Simulation summary

Formula, System, Method, Remark, Oxygen-17 quadrupolar coupling C_Q [MHz]
"amorphous multicomponent oxide with In, Ga and Zn cations in a mole ratio of 4:1:1", "O atom (bonded to 3 In and 1 Zn; 3.38 Å from the defect) (the lower in coupling of 2 such) at interstitial H (charge +1; as a hydroxyl; nearest metals In at 2.3 Å, In at 2.6 Å, Zn at 2.6 Å, In at 2.6 Å and In at 2.8 Å)", HSE06 on r²SCAN geometries, such values missed their lab check; a learned potential made the glass, -2.39
a-InZnO (In:Zn = 1:2), "O atom (bonded to 1 In and 3 Zn; 3.55 Å from the defect) at an O vacancy (charge 0; the missing O was bonded to 1 In and 3 Zn; nearest metals In at 1.9 Å, Zn at 2.0 Å, Zn at 2.5 Å, Zn at 2.6 Å and Zn at 3.3 Å)", LAK on r²SCAN geometries, such values missed their lab check; a learned potential made the glass; the structure isn't a minimum in HSE06; includes a lasting rearrangement of the glass, -1.63